We ran PBEsol on Be2N3SbSi2 (C2) and found that its transverse speed of sound in a polycrystal is 3.888 km/s and its elastic Debye temperature is 537.7 K. When Br4K2NaTl (Cmmm) is calculated with MACE-MPA-0 (machine-learned potential), the transverse speed of sound in a polycrystal is 1.440 km/s and the elastic Debye temperature is 145.8 K. When Ag3AlGa2O6 (C2/m) is calculated with MACE-MPA-0 (machine-learned potential), the transverse speed of sound in a polycrystal is 2.994 km/s and the elastic Debye temperature is 433.6 K. We ran PET-OMAD-S (machine-learned potential) on Ca6SeTeS4 (C2) and found that its transverse speed of sound in a polycrystal is 3.261 km/s and its elastic Debye temperature is 371.6 K. We ran MACE-MPA-0 (machine-learned potential) on Co4GaHf3 (Im-3m) and found that its transverse speed of sound in a polycrystal is 2.242 km/s and its elastic Debye temperature is 305.6 K. When AuBaLaTe3 (Cmcm) is calculated with PBEsol, the transverse speed of sound in a polycrystal is 1.373 km/s and the elastic Debye temperature is 143.9 K. When InNi6Sc3Zn2 (Immm) is calculated with PBEsol, the transverse speed of sound in a polycrystal is 2.540 km/s and the elastic Debye temperature is 354.9 K. We ran PET-OMAD-S (machine-learned potential) on ordered Hf0.25Zr0.75GeSb (I4mm) and found that its transverse speed of sound in a polycrystal is 2.902 km/s and its elastic Debye temperature is 349.4 K. We ran PBEsol on GaN4Sc2Y (Pm) and found that its transverse speed of sound in a polycrystal is 3.067 km/s and its elastic Debye temperature is 429.8 K. When C5Mo2TiW2 (P3m1) is calculated with PBEsol, the transverse speed of sound in a polycrystal is 4.342 km/s and the elastic Debye temperature is 661.0 K. We ran PBEsol on GaAl2BN4 (I-4) and found that its transverse speed of sound in a polycrystal is 5.853 km/s and its elastic Debye temperature is 916.5 K. We ran PBEsol on ordered CuInTe1.5S0.5 (C2) and found that its transverse speed of sound in a polycrystal is 1.922 km/s and its elastic Debye temperature is 213.4 K. We ran Stillinger-Weber (force field) on ordered Zn0.5Cd0.5S0.25Te0.75 (C2) and found that its transverse speed of sound in a polycrystal is 2.101 km/s and its elastic Debye temperature is 228.8 K. When Cr2Ni9W (P-3m1) is calculated with MACE-MPA-0 (machine-learned potential), the transverse speed of sound in a polycrystal is 3.132 km/s and the elastic Debye temperature is 459.6 K. We ran PBEsol on ordered Mg0.5Cd0.25Hg0.25S0.5Se0.5 (Pmm2) and found that its transverse speed of sound in a polycrystal is 1.817 km/s and its elastic Debye temperature is 207.2 K. We ran HSE06 on Mo2PtCo (Pmm2) and found that its transverse speed of sound in a polycrystal is 3.442 km/s and its elastic Debye temperature is 475.9 K.